formula & symmetry & system & theory & bond length d of the most stretched Cu–Cu pair at a tensile strain of 0% [angstrom] & bond length d of the most stretched Cu–Cu pair at a tensile strain of 1% [angstrom] & bond length d of the most stretched Cu–Cu pair at a tensile strain of 2.5% [angstrom] & bond length d of the most stretched Cu–Cu pair at a tensile strain of 5% [angstrom] & bond length d of the most stretched Cu–Cu pair at a tensile strain of 6.2% [angstrom] & bond length d of the most stretched Cu–Cu pair at a tensile strain of 7% [angstrom] \\
\hline
Cu & Fm-3m & ordered alloy with Mg on 1 of 16 Cu sites, neutral Cu15Mg cell of symmetry Im-3m, in tension along [110], other stresses relaxed & r2SCAN & 2.515 & 2.544 & 2.589 & 2.666 & 2.706 & 2.731 \\